Simulation summary

Compound	Symmetry	Case	experiment	Theory	Remark	Result
PtPdNiGa	Pmmm, orthorhombic	-	-	PBEsol+SOC	-	electronic density of states near the Fermi level (within about 0.4 eV) 0.915 states/eV per atom; largest local spin magnetic moment μ<sub>spin</sub> 0.281 μB; largest orbital moment magnitude on any atom 0.020 μB
TaNbV<sub>2</sub>Cr<sub>2</sub>	Imm2, orthorhombic	1 + 1 superlattice	-	r2SCAN	-	electronic density of states near the Fermi level (within about 0.4 eV) 0.532 states/eV per atom
Ti<sub>4</sub>Mo	I4/m, tetragonal	-	-	r2SCAN	-	electronic density of states near the Fermi level (within about 0.4 eV) 1.405 states/eV per atom
CoNi	P4/mmm, tetragonal	3 + 3 superlattice	CoNi (Fm-3m): ordered moment 1.8 μB (for Co, neutron diffraction)	TM	-	electronic density of states near the Fermi level (within about 0.4 eV) 1.094 states/eV per atom; spin polarization around the Fermi energy -70.01 %; largest local spin magnetic moment μ<sub>spin</sub> 1.738 μB
PdAuNiSn<sub>2</sub>	P3m1, trigonal	-	-	optPBE-vdW	-	electronic density of states near the Fermi level (within about 0.4 eV) 0.397 states/eV per atom
LaRh<sub>2</sub>Si<sub>2</sub>N	I4/mmm, tetragonal	-	-	r2SCAN	-	electronic density of states near the Fermi level (within about 0.4 eV) 0.367 states/eV per atom
Sr<sub>2</sub>AgPdAu<sub>8</sub>	P-6m2, hexagonal	1 + 1 superlattice	-	LDA	doubtful	electronic density of states near the Fermi level (within about 0.4 eV) 0.310 states/eV per atom
Sb<sub>3</sub>Te<sub>2</sub>	R-3m, rhombohedral	-	-	HSE06	-	electronic density of states near the Fermi level (within about 0.4 eV) 0.439 states/eV per atom
SrCaAg	Cmcm, orthorhombic	-	-	LDA	-	electronic density of states near the Fermi level (within about 0.4 eV) 0.862 states/eV per atom
MnP-type nickel monosilicide	-	-	-	LDA (VWN)	-	electronic density of states near the Fermi level (within about 0.4 eV) 0.282 states/eV per atom
Pt<sub>10</sub>CdIn	Cmmm, orthorhombic	1 + 1 superlattice	-	PBEsol	doubtful: the average over energy may be far from the value at the Fermi level itself, and can even change the other way	electronic density of states near the Fermi level (within about 0.4 eV) 0.857 states/eV per atom
LaRhBN	P4/nmm, tetragonal	-	-	TM	-	electronic density of states near the Fermi level (within about 0.4 eV) 0.221 states/eV per atom
Zr<sub>3</sub>Cd	Pm-3n, cubic	-	-	revTPSS	-	electronic density of states near the Fermi level (within about 0.4 eV) 1.008 states/eV per atom
A15 Mo3Al	Pm-3n	-	-	LDA	-	electronic density of states near the Fermi level (within about 0.4 eV) 0.448 states/eV per atom
CaPd2SiP	I4mm	-	-	MN15-L	-	electronic density of states near the Fermi level (within about 0.4 eV) 0.389 states/eV per atom
Nd<sub>2</sub>InTl	P4/mmm, tetragonal	-	-	r2SCAN	-	electronic density of states near the Fermi level (within about 0.4 eV) 1.271 states/eV per atom; spin polarization around the Fermi energy 54.28 %; largest local spin magnetic moment μ<sub>spin</sub> 3.514 μB
YTi<sub>2</sub>Co	P2<sub>1</sub>/m, monoclinic	-	-	PBEsol	-	electronic density of states near the Fermi level (within about 0.4 eV) 1.248 states/eV per atom
Ti<sub>6</sub>AlSn	P-3m1, trigonal	2 + 2 superlattice	-	r2SCAN	-	electronic density of states near the Fermi level (within about 0.4 eV) 0.971 states/eV per atom
AgAuIn4	P-3m1	2 + 2 superlattice	-	r2SCAN+SOC	-	electronic density of states near the Fermi level (within about 0.4 eV) 0.341 states/eV per atom
HfNbSi<sub>2</sub>C<sub>4</sub>	Pm, monoclinic	2 + 2 superlattice	-	WC	-	electronic density of states near the Fermi level (within about 0.4 eV) 0.279 states/eV per atom
RhSn<sub>2</sub>	Cmce, orthorhombic	-	-	optPBE-vdW	-	electronic density of states near the Fermi level (within about 0.4 eV) 0.377 states/eV per atom
Pt3PdCoNiSi3Ge3	Pm	1 + 1 superlattice	-	HSE06	-	electronic density of states near the Fermi level (within about 0.4 eV) 0.123 states/eV per atom
HfFeZn<sub>2</sub>Ag<sub>2</sub>	Imm2, orthorhombic	1 + 1 superlattice	-	HISS	-	electronic density of states near the Fermi level (within about 0.4 eV) 0.277 states/eV per atom; spin polarization around the Fermi energy -47.18 %; largest local spin magnetic moment μ<sub>spin</sub> 3.124 μB
1T-tantalum(IV) sulfide	P-3m1, trigonal	-	-	r2SCAN	-	electronic density of states near the Fermi level (within about 0.4 eV) 0.459 states/eV per atom